thallium tungsten chloride TlWCl₆ (Cm)
functional: r2SCAN meta-GGA
bulk elastic modulus: 11 GPa